Compound; Space group; experimental value; Functional; ΔE_f [eV/atom]
MgH2 (magnesium hydride); P-31m; MgH2 (P42/mnm): formation enthalpy -75 kJ/mol (298 K); DFT-HSE06; -0.2
ReOsB4; P-6m2; -; DFT-r2SCAN; -0.4